First-principles data

Task: estimate the HSE06 result for Al-site Os in corundum (Al2O3) (charge -2, spin 1/2, about C1 symmetry, nucleus: Al with 6 O at 1.74 to 2.05 Å, 3.53 Å from the atom with the most spin) (remark: this charge is never the stable one; the isotropic part lacks core polarization).
Answer: ²⁷Al Fermi contact coupling A_iso 6.41 MHz and ²⁷Al dipolar hyperfine coupling b (A_∥ = a_iso + 2b) 0.84 MHz

Task: estimate the DD-PBE0 on HSE06 geometries result for the complex formed by Al-site B and Al-site Y in wurtzite AlN (charge -1, spin 1/2, about Cs symmetry, nucleus: Al with 4 N at 1.89 to 1.92 Å, 3.13 Å from the atom with the most spin, mean of 2 alike) (remark: the isotropic part lacks core polarization).
Answer: ²⁷Al Fermi contact coupling A_iso 36.3 MHz and ²⁷Al dipolar hyperfine coupling b (A_∥ = a_iso + 2b) 1.95 MHz

Task: estimate the HSE06 result for the complex formed by Si-site Al and Si-site Mg in 4H-SiC (4H polytype, charge -1, spin 1, on the hexagonal site of Si and the quasi-cubic site of Si, about Cs symmetry, nucleus: Al with 4 C at 1.96 to 1.99 Å, part of the defect, 1.96 Å from the atom with the most spin) (remark: the isotropic part lacks core polarization).
Answer: ²⁷Al Fermi contact coupling A_iso -13.6 MHz and ²⁷Al dipolar hyperfine coupling b (A_∥ = a_iso + 2b) 1.64 MHz

Q: What does DD-PBE0 on HSE06 geometries give for Al on Si's site next to interstitial H in ZrSiO4 in I41/amd (charge -1, spin 1/2, about C1 symmetry, nucleus: Al with 4 O at 1.71 to 1.78 Å, part of the defect, 3.86 Å from the atom with the most spin) (remark: this charge is never the stable one; the isotropic part lacks core polarization)?
A: The ²⁷Al Fermi contact coupling A_iso is 3.36 MHz and the ²⁷Al dipolar hyperfine coupling b (A_∥ = a_iso + 2b) is 0.49 MHz.

Q: What does HSE06 give for the complex formed by Si-site Al and Si-site P in hafnon (HfSiO4) (charge -1, spin 1/2, about C1 symmetry, nucleus: Al with 4 O at 1.72 to 1.73 Å, part of the defect, 3.75 Å from the atom with the most spin) (remark: this charge is never the stable one; the isotropic part lacks core polarization)?
A: The ²⁷Al Fermi contact coupling A_iso is -0.18 MHz and the ²⁷Al dipolar hyperfine coupling b (A_∥ = a_iso + 2b) is 0.25 MHz.